DFT results

Calculations on ScAl3(110)/Nb(110) with r2SCAN+rVV10 yield an interfacial work of separation of 3.28 J m-2, a shortest distance across the interface of 2.61 Å and a ΔΦ (film relative to the substrate) of -0.601 eV.

With r2SCAN+rVV10 with HSE06 band edges, we obtain for Ti(10-10) on a CaCO3(10-14) substrate, coincidence cell 3 (remark: this method failed a lab check: a barrier's change between two metals on one substrate) a φBn of 2.02 eV and a φBp of 5.11 eV.

Calculations on Ag(110)/InGa3N4(010) [wurtzite (11-20)] with r2SCAN+rVV10 yield a shortest distance across the interface of 2.21 Å and an interfacial dipole shift of -0.198 eV.

With r2SCAN+rVV10, we obtain for hexagonal NbN(10-10)/CsPbCl3(100) a shortest distance across the interface of 3.25 Å and an interfacial dipole shift of 0.370 eV.